DFT results

Calculations on Zr<sub>3</sub>HfO<sub>8</sub> (P1, #1) with DFT (r2SCAN) (remark: doubtful: it includes the strain energy of another functional's geometry) yield an excess enthalpy over a mechanical mixture of P21/c HfO<sub>2</sub> and P21/c ZrO<sub>2</sub> of 0.880 meV per atom.